First-principles data

According to r2SCAN ΔSCF on HSE06 geometries, a Si atom (bonded to 3 N at 1.72 to 1.86 Å and 1 Si at 2.46 Å; 3.5 Å from the defect's centre; 0.3 Å into the amorphous Si3N4 from the interface) at interstitial H (charge +1; 0.4 Å into the Si from the interface) in a stack of Si3N4 film on the Si(001) substrate (remark: atoms' shifts narrowly missed their lab check; one small model of the interface; the frozen core made Si's shifts 12% too large in test molecules) has a core-level Si 2p binding-energy shift (relative to the same atom without the defect) of 0.35 eV.
According to r2SCAN on HSE06 geometries, a boron–manganese defect pair (B_Ga–Mn_Ga) in alpha-GaN (charge -1, spin 5/2, about C1 symmetry, nucleus: N with 3 Ga at 1.91 Å and 1 Mn at 2.08 Å, 2.08 Å from the atom with the most spin) has a quadrupole coupling eQVzz/h of ¹⁴N of -1.52 MHz and a net spin on the atom (in its Voronoi cell) of 0.078 electrons.